HSE06-D3(BJ)//r²SCAN+rVV10 gives (ethylcyclopentadienyl)(pyrrolyl)ruthenium adsorbed on amorphous SiO2 with 4.1 OH per nm² (1.45 nm² cell) (remark: not checked against measurements; one patch of a glass that a learned potential made; the slab has a lower form) an adsorption energy for molecular (undissociated) adsorption, negative if favorable of -1.63 eV.